Computed values

When a surface Ge atom (bonded to 3 Ge, and to F of the adsorbate; 0.5 Å below the adsorbate-free surface's top heavy atom; one of 2 alike) beside the adsorbed product of the step WF5* → WF4* + F* (earlier: WF6 dissociates at its bond to F) on bare Ge(100), with buckled dimers (p(2×2)) (coverage 0.78 per nm²) is calculated with r²SCAN+rVV10 (remark: the product may have lower forms), the min. Ge-Ge bond distance is 2.46 Å, the d_max(Ge–Ge) is 2.52 Å and the bond length between surface Ge and adsorbate F is 1.76 Å.